OH-terminated amorphous SiO₂ (4.1 OH nm⁻²), reaction O-H* + Hf(MeCp)2Me2 → O-Hf(MeCp)Me2* + MeCpH (Hf(MeCp)2Me2 = dimethylbis(methylcyclopentadienyl)hafnium), lateral cell area 1.45 nm², under 10 Pa of gas; transition-state theory on r2SCAN+rVV10 (remark: this method missed its lab check on sticking probabilities; one patch of a glass that a learned potential made; the saddle may be that of another motion; the slab has a lower form; with estimated vibrations); common logarithm of the net per-site reaction rate in s⁻¹ at 150 °C, competition from other reactions ignored: -5.4; common logarithm of the net per-site reaction rate in s⁻¹ at 250 °C, competition from other reactions ignored: -4.9; common logarithm of the net per-site reaction rate in s⁻¹ at 350 °C, competition from other reactions ignored: -4.4; common logarithm of the net per-site reaction rate in s⁻¹ at 450 °C, competition from other reactions ignored: -4.1